Within r2SCAN meta-GGA, a neutral Sb-site vacancy in GaRhSb (#216) (supercell of 24 atoms) is found to have a density of states within about 0.4 eV of the Fermi level of 0.472 states/eV per atom.
Within GGA-PBEsol, a neutral Ga-site vacancy in GaIn₂N₃ (#20) (supercell of 24 atoms) (remark: doubtful: the moment doesn't fit the electron count, so bands are partly filled on this k-mesh) is found to have a net spin moment of the cell of 2.851 μB and a largest spin moment on one atom of 0.543 μB.
A Sc dopant on a Co site in B2 FeCo (#221) (12.5% Sc-doped) was studied in HSE03, where its density of states within about 0.4 eV of the Fermi level equals 0.330 states/eV per atom, its spin polarisation near the Fermi level equals -23.54 %, its net spin moment of the cell equals 35.55 μB and its largest spin moment on one atom equals 3.214 μB.
Within HSE06 hybrid DFT, an In dopant on a vanadium site in C15 V₂Ta (1/16 substitution) (remark: doubtful: it includes the strain energy of another functional's geometry) is found to have a substitution energy of 0.37 eV.
Within r2SCAN meta-GGA, AuPdV (#107) is found to have a volume of 15.1 Å³/atom.
Within GGA-PBEsol, a Ti dopant on a Nb site (site 2 of 5) in CrNb₅CN₅ (#6) (1/10 substitution) (remark: not the ground state) is found to have a substitution energy of -1.25 eV.
A Sn dopant on a Zr site (next to 3 C and 3 N) in TiZr₂CN₂ (#156) (1/8 substitution) was studied in vdW-DF-cx (remark: doubtful: it includes the strain energy of another functional's geometry), where its substitution energy equals 6.15 eV.
Within TASK, the (100) facet of ordered MgSn₀.₅Si₀.₅P₂ (#82) (14.5 Å thick film) is found to have an ionization energy of 5.05 eV.
ReMnCr₂Sc₄C₂Si₄ (#1) was studied in r2SCAN meta-GGA (remark: doubtful), where its net moment equals 0.02 μB/atom.
A neutral In-on-Mg antisite (site 5 of 5) in ordered Mg₃In₀.₇₅Ga₀.₂₅ (#123) (supercell of 32 atoms) was studied in GGA-PBEsol, where its density of states within about 0.4 eV of the Fermi level equals 0.405 states/eV per atom.
ordered Cd₀.₄Hg₀.₄Zn₀.₂Se (#119) was studied in SG4, where its shear modulus (Hill average) equals 15.73 GPa, its Young's modulus (Hill average) equals 42.98 GPa, its elastic constant C11 equals 78.39 GPa, its elastic constant C12 equals 33.33 GPa and its elastic constant C13 equals 47.78 GPa.
Within GGA-PBEsol, the (001) surface of Sn2GeSi (P21/m) (7.0 Å film, hydrogen-capped) is found to have an ionization energy of 4.65 eV.
Zn₂Ca (#194) was studied in GGA-PBEsol, where its density of states within about 0.4 eV of the Fermi level equals 0.457 states/eV per atom.
Within r2SCAN meta-GGA, Si substituting for Ge in Bi2Ge3O9 (P63/m) (1 in 6) is found to have a lattice constant a of 6.973 Å, a lattice constant c of 9.836 Å, a mean distance from the doped site to its 4 nearest neighbours of 1.630 Å and a change in volume per atom of -1.393 %.
Within r2SCAN meta-GGA, VTiHf₂O₈ (#47) is found to have a largest spin moment on one atom of 0.896 μB.
A Si dopant on an Al site (next to 7 Ag and 5 Al) in Al₇Ag₅ (#10) (1/14 substitution) was studied in HSE03, where its density of states within about 0.4 eV of the Fermi level equals 0.294 states/eV per atom.